Computed values

formula & symmetry & case & functional & remark & substitution energy [eV] \\
\hline
beta-Si3N4 & P63/m & C substituting for N (site 1 of 2), 1 in 16 & PBE & doubtful & 3.3 \\
RbAu$_3$Se$_2$ & #164 & bismuth dopant on a selenium site (Bi$_{\mathrm{Se}}$), site fraction 1/12 & revPBE+D3(BJ) & doubtful: it includes the strain energy of another functional's geometry & 1.7 \\
6H-silicon carbide & - & gallium dopant on a silicon site (Ga$_{\mathrm{Si}}$) (site 1 of 3), site fraction 1/24 & LDA & doubtful: it includes the strain energy of another functional's geometry & 2.7 \\
B$_2$NP & #8 & oxygen dopant on a nitrogen site (O$_{\mathrm{N}}$) (site 1 of 3), site fraction 1/8 & r2SCAN & doubtful: it includes the strain energy of another functional's geometry & -1.0 \\